CrCuBaTe₃ (space group P2₁/m, monoclinic), neutral tellurium interstitial, 24 atoms/cell by r²SCAN+rVV10 -> net spin magnetic moment per cell 12 μ_B, largest on-site spin moment 3.360 μ_B
AlTlF₄ (space group C2/c, monoclinic), neutral fluorine vacancy (2-fold site), 24 atoms/cell by r²SCAN -> net spin magnetic moment per cell 1 μ_B, largest on-site spin moment 0.033 μ_B
wurtzite ZnSe, ruthenium atom occupying a zinc lattice site, 1-in-18 replacement by HSE06 (remark: doubtful: a missing or small moment may come from starting with too little spin, or none) -> net spin magnetic moment per cell 2 μ_B, largest on-site spin moment 1.420 μ_B
YLaSiO₅ (space group Pc, monoclinic), indium atom occupying a silicon lattice site (site 1 of 2), 1-in-4 replacement by GGA-PBEsol -> net spin magnetic moment per cell 1 μ_B, largest on-site spin moment 0.463 μ_B